[PBE] orthorhombic YRe2SiC [Cmcm, #63], P = 2 GPa: D(E) averaged from about 0.2 eV below to about 0.2 eV above E_F = 0.441 states/eV per atom
[RPBE] tetragonal CoPtAl2 [P4/mmm, #123], (001) in-plane biaxial strain of -1%: D(E) averaged from about 0.2 eV below to about 0.2 eV above E_F = 0.336 states/eV per atom, mean magnitude of the group velocity on the Fermi surface = 6.556 10⁵ m/s, spin polarization ratio near the Fermi energy = 18.84 %, maximum spin magnetic moment on a single atom = 0.788 μ_B
[PBE] L11 CuPt [R-3m], on the lattice of NiPt (remark: doubtful): D(E) averaged from about 0.2 eV below to about 0.2 eV above E_F = 0.401 states/eV per atom
[PBEsol] cubic Sc3PbC [Pm-3m, #221]: D(E) averaged from about 0.2 eV below to about 0.2 eV above E_F = 0.500 states/eV per atom, Voigt–Reuss–Hill shear modulus = 82.87 GPa, E_VRH = 196.8 GPa, elastic stiffness c11 = 229.8 GPa, elastic stiffness c12 = 42.61 GPa, elastic stiffness c44 = 76.40 GPa
[PBEsol] Ag3Zn3CdSn [Pmm2] (remark: doubtful): D(E) averaged from about 0.2 eV below to about 0.2 eV above E_F = 0.277 states/eV per atom
[PBEsol] cubic InPb [Pm-3m, #221]: D(E) averaged from about 0.2 eV below to about 0.2 eV above E_F = 0.503 states/eV per atom, mean magnitude of the group velocity on the Fermi surface = 13.00 10⁵ m/s
[revPBE] monoclinic Pt3PdGeSi3 [Pm, #6], P = 5 GPa: D(E) averaged from about 0.2 eV below to about 0.2 eV above E_F = 0.242 states/eV per atom
[r2SCAN+rVV10] trigonal ZrTaTe4 [P-3m1, #164], -1.5% uniaxial deformation along [11-20]: D(E) averaged from about 0.2 eV below to about 0.2 eV above E_F = 0.510 states/eV per atom
[PBE] rhombohedral ordered Sn0.2Si0.8 [R3m, #160], with the lattice vectors of GeSi4: D(E) averaged from about 0.2 eV below to about 0.2 eV above E_F = 0.096 states/eV per atom
[PBE] trigonal Sr2VSnS6 [P-3m1, #164], P = 4.5 GPa: D(E) averaged from about 0.2 eV below to about 0.2 eV above E_F = 0.304 states/eV per atom, spin polarization ratio near the Fermi energy = 90.18 %, maximum spin magnetic moment on a single atom = 1.068 μ_B
[rev-vdW-DF2] Zr4GeAlC2 [P-6m2]: D(E) averaged from about 0.2 eV below to about 0.2 eV above E_F = 0.361 states/eV per atom
[PBEsol] monoclinic Co3Pt2Ni3 [Pm, #6], +4.5% strain along the [010] axis, no transverse cell relaxation: D(E) averaged from about 0.2 eV below to about 0.2 eV above E_F = 1.260 states/eV per atom, spin polarization ratio near the Fermi energy = -72.02 %, maximum spin magnetic moment on a single atom = 1.842 μ_B, E_strain = 27.99 meV per atom, tension-positive uniaxial stress = 15.36 GPa
[PBEsol] CrFe4 [C2/m], +3.6% uniaxial strain along [001], other dimensions held (remark: doubtful): D(E) averaged from about 0.2 eV below to about 0.2 eV above E_F = 0.833 states/eV per atom, spin polarization ratio near the Fermi energy = 26.66 %, maximum spin magnetic moment on a single atom = 2.311 μ_B, E_strain = 16.50 meV per atom, tension-positive uniaxial stress = 12.77 GPa
[PBEsol] cubic Ba2RuSnO6 [Fm-3m, #225]: D(E) averaged from about 0.2 eV below to about 0.2 eV above E_F = 0.449 states/eV per atom, spin polarization ratio near the Fermi energy = -89.57 %, maximum spin magnetic moment on a single atom = 1.400 μ_B
[PBEsol] monoclinic ordered Ga0.5Al0.5 [Cm, #8], [001]–[010] shear strain: +6.75%: D(E) averaged from about 0.2 eV below to about 0.2 eV above E_F = 0.381 states/eV per atom, E_strain = 5.438 meV per atom, shearing stress (τ) = 1.331 GPa
[PBEsol+D3] tetragonal ordered Si1.5Ge0.5C [I-4m2, #119]: D(E) averaged from about 0.2 eV below to about 0.2 eV above E_F = 0.195 states/eV per atom